non-crystalline InGaZnO4, Zn atom (bonded to 4 O; 2.07 Å from the defect) at an O vacancy (charge +2; the missing O was bonded to 1 Ga and 3 Zn; nearest metals Zn at 2.1 Å, Zn at 2.1 Å, Ga at 2.1 Å, Zn at 2.3 Å and Ga at 3.1 Å); r2SCAN (remark: such values missed their lab check; a learned potential made the glass; the sign means little, as η is near 1); quadrupole coupling C_Q of ⁶⁷Zn -22.6 MHz; field-gradient asymmetry η 0.95